Simulation summary

We ran PBE on rhombohedral CdSnTe3 (#160) (+4.5% axial strain along [1-100] at fixed cross-section) and found that its density of states within about 0.2 eV of the Fermi level is 0.514 states/eV per atom, its energy relative to the unstrained cell is 6.928 meV/atom and its uniaxial stress, positive in tension is 1.077 GPa.

When orthorhombic TlTaO3 (#57) is calculated with PBEsol, the lowest optical phonon at the zone centre (negative if imaginary) is -104.8 cm⁻¹.

We ran MS2 on tetragonal SiGe (#119) and found that its density of states within about 0.2 eV of the Fermi level is 0.349 states/eV per atom and its mean Fermi velocity is 13.54 10⁵ m/s.

We ran PBEsol on cubic AgCd (#227) and found that its density of states within about 0.2 eV of the Fermi level is 0.251 states/eV per atom and its mean Fermi velocity is 14.84 10⁵ m/s.

When a sheet of MnNiCl4 (in the unit cell of CdNiCl4) is calculated with HSE06, the net magnetic moment is 1.17 μB/atom.

When TiTaNbC3 (P-3m1) (P-3m1 order with 0% unlike pairs) is calculated with PBE, the density of states within about 0.4 eV of the Fermi level is 0.334 states/eV per atom and the energy relative to the P3m1 order is 1.380 meV/atom.

We ran PBE on rhombohedral Fe23B3C3 (#160) and found that its formation energy is -0.07 eV/atom.

When Cu2PdH2 (I4/mmm) is calculated with SevenNet-0 (machine-learned potential), the lowest optical phonon at the zone centre (negative if imaginary) is 115.9 cm⁻¹.

We ran SevenNet-0 (machine-learned potential) on orthorhombic Pb3ZrSn2O9 (#65) and found that its lowest optical phonon at the zone centre (negative if imaginary) is -137.6 cm⁻¹.

We ran PBEsol on TiZr2Ta5Si4 (Cmm2) (-2% uniaxial strain along [010]) and found that its density of states within about 0.4 eV of the Fermi level is 0.583 states/eV per atom, its energy relative to the unstrained cell is 6.208 meV/atom and its uniaxial stress, positive in tension is -6.252 GPa.

When rhombohedral WTaCSi (#160) is calculated with LDA, the volume is 13.2 Å³/atom.

We ran PET-OMat-S (machine-learned potential) on hexagonal GaVC2 (#186) and found that its formation energy is 0.38 eV/atom.